{"compound": "gaseous W(CO)5(py)", "system": "name: pentacarbonyl(pyridine)tungsten", "method": "binary-encounter-Bethe (BEB) theory on Hartree-Fock orbitals with an ωB97M-V threshold", "remark": "not checked against measurements; its ionization threshold is unsure", "Maxwell-averaged electron ionisation rate coefficient ⟨σv⟩ at Te = 2 eV [m³/s]": 1.7e-15, "Maxwell-averaged electron ionisation rate coefficient ⟨σv⟩ at Te = 3 eV [m³/s]": 9e-15, "Maxwell-averaged electron ionisation rate coefficient ⟨σv⟩ at Te = 5 eV [m³/s]": 4.3e-14, "Maxwell-averaged electron ionisation rate coefficient ⟨σv⟩ at Te = 10 eV [m³/s]": 2e-13}
{"compound": "(-111) face of monoclinic-phase HfO2 hydroxylated to 2.3 terminal and 2.3 bridging OH nm⁻² with 2.3 coadsorbed H2O nm⁻²", "system": "C atom (in C12H33HfN4; bonded to 3 H and N; C-N 1.47 Å) of reacted Hf(NEtMe)4 (turned into C12H33HfN4 (with H from the slab, on Hf and O)), adsorbed at an areal density of 0.76/nm²", "method": "r2SCAN+rVV10", "remark": "other products may be lower", "C-H bond length (min) [Å]": 1.09, "longest C–H bond length [Å]": 1.10, "perpendicular height above the outermost heavy atom of the adsorbate-free substrate [Å]": 1.9}
{"compound": "amorphous GeSe2", "system": "reaction Ge-Se + H2S → Ge-SH + H-Se of one molecule with one Ge-Se bond, at one 2.39 Å bond picked as typical, with the attacked Ge bonded to 4 Se, and the leaving Se to 1 Se and 1 Ge at an angle of 102° to the bond", "method": "r2SCAN+rVV10", "remark": "barely checked against measurements; a learned potential made the glass; probably about 0.2 eV too low, to judge by coupled cluster on molecules; the highest of 3 saddles", "reaction barrier measured from the molecule's most stable state beside the bond [eV]": 0.65}
{"compound": "quartz (silica)", "space_group": "P3_221, no. 154", "system": "Mg_Si–Hf_Si complex, energetically preferred configuration in each charge state", "method": "r²SCAN", "remark": "the supercell may bias an open shell's anisotropy; depends on the cell's size; not checked against measurements", "formation energy shift per percent of tensile biaxial (001) strain, q = -1, at EF = EV [meV/%]": -180, "rate of change of the formation energy with uniaxial-stress tensile strain along [100], q = -1, Fermi energy at the valence band edge, lowest value over orientations [meV/%]": -117, "upper limit over orientations of the formation energy vs. tensile strain slope, uniaxial stress along [100], charge -1, Fermi energy at the valence band edge [meV/%]": -52}
{"compound": "amorphous La2Si2O7", "system": "reaction Si-O + NH3 → Si-NH2 + H-O of one molecule with one Si-O bond, at one 1.61 Å bond picked as typical, with the attacked Si bonded to 4 O, and the leaving O to 1 Si and 2 La at angles of 95° and 139° to the bond", "method": "r2SCAN+rVV10", "remark": "a learned potential made the glass; the attacked bond doesn't fully break", "theoretical HOMO–LUMO gap of the transition-state cell at Γ [eV]": 4.62, "theoretical HOMO–LUMO gap of the product cell at Γ [eV]": 4.43}
{"compound": "cubic Y2O3", "space_group": "Ia-3", "system": "Cl on O's site, charge -1, spin 1, about C1 symmetry, nucleus: Y with 6 O at 2.23 to 2.38 Å, 3.47 Å from the atom with the most spin", "method": "HSE", "remark": "hardly checked against measurements for such a metal; the orbital term is left out, and may be large; the isotropic part lacks core polarization", "⁸⁹Y hyperfine A-tensor eigenvalue of smallest magnitude [MHz]": -7.17, "intermediate-magnitude principal value of the ⁸⁹Y hyperfine tensor [MHz]": -7.50, "largest-magnitude principal component of A(⁸⁹Y) [MHz]": -11.1}
{"compound": "amorphous In-Ga-Zn oxide (In:Ga:Zn = 2:1:2)", "system": "O atom (bonded to 3 In and 1 Ga; 3.89 Å from the defect) at interstitial H (charge -1; as a hydroxyl; nearest metals Zn at 2.6 Å, In at 2.6 Å, In at 2.9 Å, In at 2.9 Å and In at 3.0 Å)", "method": "HSE06 on r2SCAN geometries", "remark": "such values missed their lab check; a learned potential made the glass; it may ionize in a larger cell; metals trap two of the electrons, and in HSE06 such forms are almost never as stable as charge +1", "¹⁷O quadrupole coupling constant (C_Q) [MHz]": -3.29}
{"compound": "the product complex of the gas-phase ligand exchange Hf(N(CH3)2)3Cp + AlCl3 → Hf(N(CH3)2)2CpCl + Al(N(CH3)2)Cl2", "system": "singlet", "method": "ωB97X-D3(BJ)", "Hf–N distance (bond broken in the reaction) [Å]": 2.39, "Mayer bond index of the Hf-N bond that the reaction cleaves": 0.45, "Al–Cl distance (bond broken in the reaction) [Å]": 4.81, "Mayer bond index of the Al-Cl bond that the reaction cleaves": 0.00, "Hf–Cl distance (bond formed in the reaction) [Å]": 2.45, "Mayer bond index of the Hf-Cl bond that the reaction creates": 1.01}
{"compound": "anion-doped polar o-Hf0.5Zr0.5O2 with 1.56% of the anion sites occupied by C and 1.56% of the O sites vacant as charge compensation", "system": "σ = 0, single SQS configuration, Hf16Zr16CO62", "method": "r2SCAN+rVV10", "⟨ε^S⟩, static relative permittivity": 24.6, "static dielectric constant for E ∥ a (long axis), clamped cell": 20.1, "clamped static relative permittivity along b": 26.7, "εc at fixed strain (static, polar axis)": 27.1}
{"compound": "InAl3As4", "space_group": "P-43m, no. 215", "system": "Be_In center, alloy with ordered site occupancies, growth conditions best suited to forming the defect, μ_Be − μ_Be(elemental) = -0.1 eV, μ_In − μ_In(elemental) = -0.47 eV", "method": "r2SCAN with HSE06 band edges", "remark": "not checked against measurements", "E_f(q = +1, EF = E_VBM) [eV]": 1.72, "E_f(q = -1, EF = E_VBM) [eV]": 1.02, "defect formation energy at mid-gap [eV]": -0.06}
{"compound": "(Sc, N)-codoped rock-salt MgO (1 Sc replacing Mg, 1 N replacing O, 16 formula units)", "system": "lowest-energy configuration in the search, zero-stress geometry, symmetry I4mm", "method": "r2SCAN+rVV10", "remark": "not checked against measurements", "nitrogen character of the valence-band-edge states": 0.55, "oxygen character of the valence-band-edge states": 0.32, "scandium character of the valence-band-edge states": 0.07, "magnesium character of the valence-band-edge states": 0.06, "fractional contribution of oxygen to the conduction band edge": 0.48, "fractional contribution of magnesium to the conduction band edge": 0.47}
{"compound": "regular O atom near the interface of Al2O3 on cation-terminated In0.5Ga0.5As(001)", "system": "1.0 Å into the amorphous Al2O3 from interface 1, the upper cation-terminated (001) face of In0.5Ga0.5As against Al2O3, total charge +1, reaction: H in a bond of the channel → H on the interface's O", "method": "HSE06 + transition-state theory with a kT/h prefactor", "remark": "one path at one site in one model; not checked against measurements", "log10(kf/s⁻¹) with zero-point energy correction at 125 °C": 9.2, "log10(kf/s⁻¹) with zero-point energy correction at 400 °C": 10.9, "log10(k_rev/s⁻¹) with zero-point energy correction at 125 °C": -3.7, "log10(k_rev/s⁻¹) with zero-point energy correction at 400 °C": 3.3}
{"compound": "aqueous oxidation of the Si-P bond of Si(OH)3-PH2 (a cluster model of phosphorus-doped silicon) by peracetic acid", "system": "stepwise oxidative pathway, 1 M etchant, 3 added explicit waters", "method": "ωB97M-V/SMD//B3LYP-D4", "remark": "this method missed its lab check", "ΔEel(separated reactants → product complex) [kJ/mol]": -477.6}
{"compound": "HZO", "space_group": "Pc, no. 7", "system": "Ga_Hf–Al_Zr complex, polar orthorhombic phase, Hf and Zr in alternate (001) planes, charge -1, spin 1/2, about C1 symmetry, nucleus: O with 1 Al at 1.98 Å, 1 Zr at 2.02 Å and 1 Hf at 2.10 Å, 2.52 Å from the atom with the most spin", "method": "HSE", "remark": "this charge is never the stable one", "PAW-sphere p spin population of the atom [electrons]": 0.046}
{"compound": "tetragonal (P42/nmc) Hf0.5Zr0.5O2 with La on 6.25% of the cation sites, compensating vacancies on 1.56% of the O sites and uncompensated vacancies on 1.56% of the O sites", "system": "stress-free, one quasi-random Hf15Zr15La2O62 cell", "method": "HSE06 on r2SCAN+rVV10 geometries", "remark": "not checked against measurements; the tetragonal cell is distorted, and is tetragonal only on average", "theoretical band gap (counting any defect levels) [eV]": 2.1}
{"compound": "interstitial O in the Ru(10-10) subsurface", "system": "4.3 O/nm² adlayer (3 per cell), weakest-bound atom placed in its most stable position 2.15 to 4.3 Å beneath the surface, all others adsorbed", "method": "rev-vdW-DF2", "O vibrational frequency (lowest of three modes, frozen lattice) [1/cm]": 606, "middle of the three vibrational frequencies of O (host atoms fixed) [1/cm]": 631, "wavenumber ν̃ of the highest of three localised oxygen vibrations in a static lattice [1/cm]": 709}
{"compound": "aqueous cleavage of the Sn-O bond of Sn(OH)3-OGa(OH)2(H2O) (a cluster model of an oxide of In, Ga, Zn or Sn, such as IGZO or ITO) by acid hydrolysis with H3O⁺", "system": "1 M etchant, +3 explicit H2O, hydrolytic cleavage", "method": "ωB97M-V/SMD//B3LYP-D4", "remark": "this method missed its lab check; includes the metal's uptake of water; the metal may hold too few waters; forms with a further bridge, which can be much lower, were left out", "Gibbs energy change ΔG for forming the prereaction complex from the separated reactants at 25 °C [kJ/mol]": -78.0, "relative Gibbs free energy of the Sn–O cleavage TS at 25 °C (separated reactants = 0) [kJ/mol]": -26.7}
{"compound": "interstitial hydrogen in amorphous indium hafnium oxide (In:Hf = 5:1)", "system": "18 sites able to capture electrons sampled, EF − E_CBM = 0", "method": "HISS", "remark": "a learned potential made the glass; not checked against measurements", "fraction of sites where charge state +1 has the lowest formation energy [%]": 94, "fraction of sites where charge state -1 has the lowest formation energy [%]": 6}
{"compound": "amorphous InGaO_x (In/Ga = 2/1)", "system": "O atom (neighbours Ga at 1.89 Å (which has 4 O), In at 2.25 Å (6 O), In at 2.26 Å (6 O), In at 2.36 Å (6 O)), quenched, defect-free, sample ID 8", "method": "r²SCAN", "remark": "not checked against measurements; a learned potential made the glass", "O 1s XPS binding energy shift (initial-state approximation) referenced to the mean of all O sites in the defect-free film [eV]": 0.12}
{"compound": "gaseous NbF5(NMe3)", "system": "name: pentafluoro(trimethylamine)niobium", "method": "binary-encounter-Bethe (BEB) theory on G0W0 levels//ωB97X-D3(BJ)", "remark": "not checked against measurements", "total ionisation cross section σ_ion for 100 eV electrons [Å²]": 20.1, "total ionisation cross section σ_ion for 200 eV electrons [Å²]": 17.6, "total ionisation cross section σ_ion for 500 eV electrons [Å²]": 11.1, "total ionisation cross section σ_ion for 1000 eV electrons [Å²]": 6.97}
{"compound": "Si(100)-(2×1), with one H on each dimer atom", "system": "C atom (in C5H7NiO2; bonded to O and 2 C; one of 2 alike) of the adsorbed product of the step Si-H* + Ni(acac)2 → Si-Ni(acac)* + Hacac, coverage 0.85 per nm²", "method": "r2SCAN ΔSCF on r2SCAN+rVV10 geometries", "remark": "not checked against measurements; the product may have lower forms", "initial-state part of the C 1s shift (relative to C bonded to O and 2 C in gaseous Ni(acac)2) [eV]": 0.34}
{"compound": "NH2 dissociation to NH + H on Rh(211) with 9.4 preadsorbed NH per nm²", "system": "1.07 nm² of surface per periodic cell", "method": "harmonic transition-state theory on r2SCAN+rVV10//rev-vdW-DF2", "remark": "the same calculation in rev-vdW-DF2 missed its lab check on clean surfaces' barriers; the slab's lower magnetic state isn't used", "log₁₀ of the forward rate constant kf (s⁻¹) at 200 °C": -5.3, "log₁₀ of the forward rate constant kf (s⁻¹) at 300 °C": -2.1, "log₁₀ of the forward rate constant kf (s⁻¹) at 400 °C": 0.2, "log10 kb (s⁻¹ per site, unit coverages) at 300 °C": 3.9}
{"compound": "an O vacancy near the interface of amorphous Y2O3 on amorphous SiO2", "system": "1.3 Å into the amorphous SiO2 from interface 1, at a site bonded to 2 Si + 1 Y", "method": "HSE", "remark": "one site in one model; a metastable level; includes a wider rearrangement of the stack; not converged with the cell's size; this method missed its lab check", "+1/0 trap level above the valence band edge of amorphous SiO2 [eV]": 3.21, "conduction band minimum of amorphous SiO2 minus the (+1/0) charge transition level [eV]": 4.27}
{"compound": "alpha-gallium(III) oxide", "space_group": "R-3c, no. 167", "system": "Li_Ga center, at chemical potentials of 0 eV (Li) and 0 eV (Ga) with respect to the elemental reference phases", "method": "r2SCAN with HSE06 band edges", "remark": "not checked against measurements", "E_f(q = +2, EF = E_VBM) [eV]": 3.04, "E_f(q = +1, EF = E_VBM) [eV]": 3.95, "E_f(q = 0, EF = E_VBM) [eV]": 4.45, "E_f(q = -2, EF = E_VBM) [eV]": 7.16, "defect formation energy at mid-gap [eV]": 2.52}